| Crystal | Symmetry | Method | Energy of formation [eV/atom] |
|---|---|---|---|
| calcium zirconium selenide | P21/m | DFT-r2SCAN | -1.85 |